Calculated properties

| Formula | System | Functional | Remark | Log10 of the uptake rate on Ru(0001) over that on HfO2 (150 °C) |
|---|---|---|---|---|
| clean Ru(0001) compared with amorphous HfO2 with an OH density of 6.7 nm⁻² | initial uptake of tetrakis(dimethylamido)hafnium after the inhibitor C6H6 (100 Pa; a full layer wherever it stays), precursor pressure of 10 Pa | transition-state theory on optB88-vdW//r2SCAN+rVV10 (no better than guessing on published processes) | r2SCAN+rVV10 missed its lab check on sticking probabilities; first steps on ideal surfaces, not a film's selectivity; one patch of a glass that a learned potential made; this approach missed its lab check on selectivity; uptake on Ru(0001) is rough | -16.3 |